Computed values

Crystal  Symmetry  Case  Method  Remark  Result
GeSeS  Cc  -  DFT (PBE)  doubtful  hole mass (harmonic mean over directions) 2.499 m_e
HgZn3TeSe3  Cm  -  revPBE  -  hole mass (harmonic mean over directions) 0.194 m_e
CsRbCd2Br6  Fm-3m  -  DFT (PBEsol)  doubtful  hole mass (harmonic mean over directions) 0.459 m_e
InTe  P63/mmc  sheet, 3 layers  PBE+D3(BJ)  -  hole mass (harmonic mean over directions) 0.960 m_e
Na3AgF4  Pm-3m  -  DFT (PBEsol)  doubtful  hole mass (harmonic mean over directions) 1.179 m_e
SnSSe  Cm  sheet, 1 layer  vdW-DF  -  hole mass (harmonic mean over directions) 0.446 m_e
Sn3SSe5  Cm  freestanding sheet, 2 layers thick  r2SCAN+D3(BJ)  -  hole mass (harmonic mean over directions) 0.396 m_e
ordered Sn0.5Si0.5O2  C222_1  -  r2SCAN meta-GGA  doubtful  hole mass (harmonic mean over directions) 3.935 m_e
Y4Hf3SnO14  R-3m  -  DFT (PBE)  -  hole mass (harmonic mean over directions) 1.123 m_e
BiSbSe2Te  R3m  -  PBE+D3(BJ)  -  hole mass (harmonic mean over directions) 0.123 m_e
scandium trichloride  R-3  -  PBE+D3(BJ)  -  hole mass (harmonic mean over directions) 1.517 m_e
Li3NbTe3S  R3m  -  DFT (PBE)  -  hole mass (harmonic mean over directions) 0.973 m_e; shear modulus (Hill average) 5.67 GPa; Young's modulus (Hill average) 14.25 GPa; highest zone-centre vibration of the computed cell 442.0 cm⁻¹; energy of mixing from Li3NbS4 and Li3NbTe4 in the P-43m structure -7.387 meV/atom; Poisson's ratio (Hill average) 0.256